First-principles data

According to HSE06 hybrid DFT, a Te substitutional on O (TeO) in monoclinic hafnium oxide (on the O site with 3 Hf neighbours at a mean 2.08 Å, net spin 0 μB at charge 0 and 1 μB at charge -1) (remark: from an extrapolated curve; such values missed their lab check) has a Franck–Condon shift d<sub>FC</sub> in charge state -1, from the geometry of charge state 0 of 0.68 eV and a Huang–Rhys S of the final charge state -1 after a vertical transition at the geometry of charge state 0 of 19.
At the r2SCAN meta-GGA level, a Ga atom (bonded to 4 O; 3.56 Å from the defect) at interstitial H (charge -1; as H on metal; nearest metals In at 1.8 Å, In at 2.0 Å, Ga at 2.8 Å, In at 3.1 Å and Zn at 3.2 Å) in amorphous In-Ga-Zn oxide (In:Ga:Zn = 2:2:1) (remark: not checked against measurements; a learned potential made the glass; usually not the lowest form at this charge; without the cell's charged background, about 0.2 eV higher per unit of positive charge; with the core hole its sign may differ) shows an initial-state contribution to the Ga 1s binding energy shift from the average over Ga atoms in the defect-free film of -0.20 eV and a change in the atom's initial-state Ga 1s binding energy on introducing the defect of -0.15 eV.
At the a collision-limit estimate on ωB97M-V//PBE0-D3(BJ) level, the gas-phase reaction GaBr3(NH2Me) → GaBr3 + MeNH2 (remark: not checked against measurements) shows a log₁₀ of the upper-bound high-pressure-limit rate coefficient in s⁻¹ at 200 °C of 2.8, a log₁₀ of the upper-bound high-pressure-limit rate coefficient in s⁻¹ at 300 °C of 5.5 and a log₁₀ of the upper-bound high-pressure-limit rate coefficient in s⁻¹ at 400 °C of 7.4.
According to LAK on r²SCAN geometries, a Ga atom (bonded to 4 O at 1.85 to 1.97 Å) in a-GaZnO (Ga:Zn = 5:1) (defect-free, quenched sample 1) (remark: such values missed their lab check; a learned potential made the glass; the sign means little, as η is near 1) has a ⁷¹Ga NMR quadrupolar coupling parameter C_Q of -16.6 MHz.